Calculated properties

When In substituting for Cd (site 2 of 4) in Cd4S3Te (Pm) (1 in 16) is calculated with PBEsol, the ΔE_sub is 0.77 eV.

We ran LDA on a Li-for-Cu substitution (next to 4 Ag and 8 Al) in AgAl12Cu3 (Fmmm) (site fraction 1/6) (remark: doubtful: it includes the strain energy of another functional's geometry) and found that its ΔE_sub is -0.21 eV.

When Al substituting for Si in Ca3SiO5 (P63mc) (1 in 4) is calculated with r2SCAN+SOC (remark: doubtful), the ΔE_sub is 1.98 eV.

We ran PET-OMat-S (machine-learned potential) on a Fe-for-Cr substitution (8-fold site) in Cr3Mo4 (I4/mmm) (site fraction 1/15) and found that its ΔE_sub is 0.45 eV.

We ran r2SCAN+D3(BJ) on S substituting for Cl in Cs2CdSnCl6 (Fm-3m) (1 in 18) and found that its ΔE_sub is 2.21 eV.

When an Ir-for-Al substitution in Rh2O3(II)-type Al2O3 (site fraction 1/16) is calculated with PBEsol, the ΔE_sub is 7.16 eV.

When a Zr-for-La substitution in ClLaO2Pb (P21/m) (site fraction 1/6) is calculated with rMS-RPBEl (remark: doubtful: it includes the strain energy of another functional's geometry), the ΔE_sub is 2.31 eV.

We ran PET-OMat-S (machine-learned potential) on Fe substituting for Cr in CrRh3 (Pm-3m) (1 in 8) and found that its ΔE_sub is 0.37 eV.

We ran r2SCAN+rVV10 on a Ge-for-Sn substitution in α-OSn (P4/nmm) (site fraction 1/16) and found that its ΔE_sub is 0.67 eV.

We ran r²SCAN on a Ga-for-Ge substitution in Cu6Ge2Y (P4/mmm) (site fraction 1/8) and found that its ΔE_sub is -0.06 eV.

We ran PBEsol+D3(BJ) on an I-for-Se substitution (site 1 of 2) in Cu3PS2Se2 (Pmn21) (site fraction 1/8) (remark: doubtful: it includes the strain energy of another functional's geometry) and found that its ΔE_sub is 0.41 eV.

When Ti substituting for Ga in ZnGaNO (Pca21) (1 in 8) is calculated with r²SCAN (remark: doubtful), the ΔE_sub is -1.26 eV.

When Ag substituting for Cu in KNa2Cu3P2 (R-3m) (1 in 12) is calculated with r2SCAN+rVV10, the ΔE_sub is 0.24 eV.

When an In-for-Ge substitution (site 1 of 3) in CGeSiSn (Cm) (site fraction 1/6) is calculated with HSE06, the ΔE_sub is 1.50 eV.

We ran BEEF-vdW on a Li-for-Pd substitution (next to 2 Cu, 3 In and 7 Pd) in CuInPd4 (C2/m) (site fraction 1/24) (remark: doubtful: it includes the strain energy of another functional's geometry) and found that its ΔE_sub is -0.59 eV.

When a P-for-Te substitution in SbSc2Te (P4/mmm) (site fraction 1/8) is calculated with vdW-DF3-opt2 (remark: doubtful: it includes the strain energy of another functional's geometry), the ΔE_sub is -0.88 eV.

When Ag substituting for Zn in kesterite Cu2ZnGeS4 (I-4) (1 in 4) is calculated with rev-vdW-DF2 (remark: doubtful: it includes the strain energy of another functional's geometry), the ΔE_sub is 1.55 eV.

When a Cl-for-S substitution (site 2 of 2) in AgAlS2 (Pna21) (site fraction 1/16) is calculated with r2SCAN+D3(BJ), the ΔE_sub is 2.15 eV.

We ran MACE-MPA-0 (machine-learned potential) on a Fe-for-Pt substitution in AlCuIrPt (F-43m) (site fraction 1/8) and found that its ΔE_sub is 1.01 eV.

When a Ge-for-Sb substitution (site 1 of 4) in AlAs2In3Sb2 (Cm) (site fraction 1/8) is calculated with rev-vdW-DF2 (remark: doubtful: it includes the strain energy of another functional's geometry), the ΔE_sub is 0.62 eV.

We ran MACE-MPA-0 (machine-learned potential) on a W-for-Y substitution in AlB2-type B2Y (P6/mmm) (site fraction 1/18) and found that its ΔE_sub is 0.84 eV.

When Te substituting for Se (next to 3 Zr) in ZrSn3S6Se2 (P3m1) (1 in 6) is calculated with LDA (remark: doubtful: it includes the strain energy of another functional's geometry), the ΔE_sub is 0.80 eV.

We ran PET-MAD-S 1.6 (machine-learned potential) on a Ti-for-Zr substitution (17-fold site) in CSb3Zr5 (P63/mcm) (site fraction 1/20) and found that its ΔE_sub is 0.75 eV.

When Cl substituting for S in Zr2S (P-3m1) (1 in 9) is calculated with LDA (remark: doubtful: it includes the strain energy of another functional's geometry), the ΔE_sub is 1.80 eV.

We ran PBEsol on an Al-for-Mn substitution in CuIn2MnS4 (I-42m) (site fraction 1/4) and found that its ΔE_sub is -0.13 eV.

When a Se-for-Te substitution in Au3NbTe4 (P-43m) (site fraction 1/16) is calculated with HSE06 (remark: doubtful: it includes the strain energy of another functional's geometry), the ΔE_sub is -0.18 eV.

When a Si-for-Ge substitution in GeO4Zr (C2/c) (site fraction 1/4) is calculated with MACE-MPA-0 (machine-learned potential), the ΔE_sub is -3.00 eV.

We ran PET-OMAD-S (machine-learned potential) on a Cl-for-Te substitution in cinnabar CdTe (P3121) (site fraction 1/12) and found that its ΔE_sub is -0.49 eV.

We ran r2SCAN+D3(BJ) on an O-for-N substitution (site 4 of 4) in N8NbTa7 (C2) (site fraction 1/24) and found that its ΔE_sub is -0.61 eV.

When a Be-for-Si substitution in B2Fe5Si (I4/mcm) (site fraction 1/4) is calculated with r²SCAN, the ΔE_sub is 0.31 eV.

We ran PBEsol on a Cl-for-S substitution in CuK2S4V (Fddd) (site fraction 1/16) and found that its ΔE_sub is 0.04 eV.

When Bi substituting for Zn (site 1 of 2) in β-ZnP2 (P21/c) (1 in 16) is calculated with HSE06, the ΔE_sub is 3.94 eV.